DFT results

Task: estimate the PBEsol result for chalcopyrite AgGaTe₂ (temperature: 300).
Answer: lattice thermal conductivity along the most conductive direction at 300 K from the Boltzmann transport equation with PBEsol 2.47 W/mK, κ_l,avg (300 K, isotopically pure, BTE, PBEsol) 2.48 W/mK, proportion of heat-carrying phonon scattering caused by 4-phonon interactions at 300 K (Peierls-Boltzmann equation, DFT-PBEsol) 24.8 %, MFP above which phonons contribute half of κ_L at 300 K from the Boltzmann transport equation with PBEsol 105.5 nm, a-axis lattice thermal conductivity at 300 K (BTE, PBEsol) 2.46 W/mK and PBEsol phonon thermal conductivity in the b direction at 300 K from Boltzmann transport theory 2.46 W/mK
Experimentally, it has a thermal conductivity of 1 W/(m K) (chalcopyrite, 300 K).